First-principles data

1. SnZnSeTe (P3m1): DFT-PBE reciprocal of the direction-averaged inverse hole effective mass 0.479 m_0
2. AlBN2 (Amm2), at 0.5 GPa: rVV10 (remark: doubtful) reciprocal of the direction-averaged inverse hole effective mass 1.835 m_0
3. SiO2 (C2/c), -1.5% [001] uniaxial strain: DFT-PBE reciprocal of the direction-averaged inverse hole effective mass 2.485 m_0
4. Zn3SeTe2 (Cmc21): GLLB-SC reciprocal of the direction-averaged inverse hole effective mass 0.256 m_0